First-principles data

Task: estimate the PBEsol result for AuTiV₂ (F-43m).
Answer: bulk modulus 183 GPa

Q: What does PBEsol give for Cd₆S₃Se₂Te (P31m)?
A: The bulk modulus is 53 GPa.

Q: What does MACE-MPA-0 (machine-learned potential) give for Al₅As₄In₂Sb₃ (R3m)?
A: The bulk modulus is 54 GPa.

Q: What does PBEsol give for Cd₄MgS₆Zn (P3m1)?
A: The bulk modulus is 62 GPa.

Task: estimate the r2SCAN result for FLa₂O₄Tl (C2/m).
Answer: bulk modulus 120 GPa

Q: What does PET-OMat-S (machine-learned potential) give for Al₂As₂Ba (R-3m)?
A: The bulk modulus is 52 GPa.

Task: estimate the MACE-MPA-0+D3(BJ) (machine-learned potential) result for Cs₂PbSe₄Zn₂ (C2/m).
Answer: bulk modulus 28 GPa

Task: estimate the BEEF-vdW result for BaBiCaF (P4/nmm).
Answer: bulk modulus 27 GPa

Q: What does optB88-vdW give for AsPRh₂Zr₂ (P-4m2)?
A: The bulk modulus is 152 GPa.

Task: estimate the PBEsol result for AsCsNa₂ (Fm-3m).
Answer: bulk modulus 21 GPa

Task: estimate the HSE06 result for Ag₂GeSc (P4/mmm).
Answer: bulk modulus 85 GPa

Task: estimate the r2SCAN result for CuAgSn8 (C222).
Answer: bulk modulus 56 GPa

Task: estimate the LDA result for V6PdSi (Pm-3).
Answer: bulk modulus 226 GPa

Task: estimate the PET-MAD-S 1.6 (machine-learned potential) result for AsBe₂PRa (Cmcm).
Answer: bulk modulus 55 GPa

Task: estimate the PBEsol result for Rb2NaLiZn2Se4 (C222).
Answer: bulk modulus 26 GPa

Task: estimate the MACE-MPA-0 (machine-learned potential) result for BiK₂O₆Ta (Fm-3m).
Answer: bulk modulus 121 GPa

Q: What does PBEsol give for Al4N2PSb (Pm)?
A: The bulk modulus is 108 GPa.

Task: estimate the vdW-DF-cx result for Sr2TeI2 (P-3m1).
Answer: bulk modulus 17 GPa

Q: What does PBEsol give for Ga₂Se₃TeZn (P1)?
A: The bulk modulus is 40 GPa.

Task: estimate the MACE-MPA-0 (machine-learned potential) result for As₂MgS₆ (C2/m).
Answer: bulk modulus 16 GPa

Task: estimate the MACE-MPA-0 (machine-learned potential) result for ordered GeS₀.₂Te₀.₈ (R-3m).
Answer: bulk modulus 52 GPa

Q: What does SG4 give for BeMgSe₂ (I-42d)?
A: The bulk modulus is 62 GPa.

Q: What does PBEsol give for Ca2HfNbSb4 (P2/m)?
A: The bulk modulus is 64 GPa.

Q: What does PBEsol give for Al₂SnTe (I-42d)?
A: The bulk modulus is 45 GPa.